Calculated properties

crystal  space group  system  functional  formation energy (charge +1, Fermi level at VBM) [eV]  formation energy (charge -1, Fermi level at VBM) [eV]
BaGa₄O₇  Pmn2₁  point defect Hᵢ, growth conditions giving the lowest defect formation energy  r2SCAN with HSE06 band edges  -2.46  5.77